When inverse Heusler CoFe2Ge (+2% (110) biaxial strain, out-of-plane dimension fixed) is calculated with MACE-MPA-0 (machine-learned potential), the energy relative to the unstrained cell is 13.21 meV/atom and the mean in-plane stress, positive in tension is 8.435 GPa.
We ran AM05 on Ag2Sn5 (C2/m, #12) (same cell size and shape as Ag2In5) (remark: doubtful) and found that its density of states within about 0.2 eV of the Fermi level is 0.406 states/eV per atom.
When GeRu4Si3 (R3, #146) (+2.4% [1-100] uniaxial strain, lateral dimensions fixed) is calculated with HSE06, the mean distance to the nearest neighbour is 2.390 Å, the shortest distance from Ge to its first shell of neighbours is 2.406 Å and the longest distance from Ge to its first shell of neighbours is 3.012 Å.
When V2ZrS4Te2 (P-3m1) (on the lattice of Hf2ZrS4Te2) is calculated with N12-SX, the net moment is 0.3 μB/atom.
We ran HSE03 on CsCoCl3 (P63/mmc) (+0.75% biaxial strain in the (0001) plane) and found that its net moment is 0.6 μB/atom.
We ran PBEsol on Nb8Pb (I4/mmm) and found that its volume is 18 Å³/atom.
We ran MACE-MPA-0 (machine-learned potential) on alpha-Ga2O3 (R-3c, #167) (+2.4% (10-10) biaxial strain, out-of-plane dimension fixed) and found that its energy relative to the unstrained cell is 14.53 meV/atom and its mean in-plane stress, positive in tension is 9.206 GPa.
We ran PBEsol on Al4Cu2Ni (Cmmm, #65) (same cell size and shape as IrCu2Al4) and found that its elastic Debye temperature is 506.8 K.